First-principles data

Task: estimate the DFT-PBEsol result for aluminum gallium arsenide (Al2GaAs3) (No. 44) (remark: doubtful: it includes the strain energy of another functional's geometry).
Answer: enthalpy of formation -0.39 eV atom⁻¹

Q: What does r²SCAN+D3(BJ) give for a neutral P-site vacancy in zinc-blende GaP (No. 216) (32-atom simulation cell)?
A: The M_tot per cell is 0.998 Bohr magnetons and the maximum spin magnetic moment on a single atom is 0.065 Bohr magnetons.

Q: What does DFT-PBE give for B2 CoTi (No. 221)?
A: The mean magnitude of the group velocity on the Fermi surface is 3.317 10⁵ m/s and the maximum spin magnetic moment on a single atom is 0.908 Bohr magnetons.

Task: estimate the DFT-PBEsol result for P-site As in HfN3P (No. 38) (substitution level 1/6).
Answer: substitution energy 2.49 eV